First-principles data

A freestanding 0.64 nm thick membrane with (001) surface orientation, made of orthorhombic TiSi2 [Fddd] (with a the shortest axis and c the longest, 3 atomic layers, with 5.1 O atoms/nm² adsorbed in an ordered layer on the top face) was studied in r²SCAN (remark: not checked against measurements), where its adsorption energy per O atom (against ½ O2, negative if bound, without zero-point energy) equals -3.72 eV.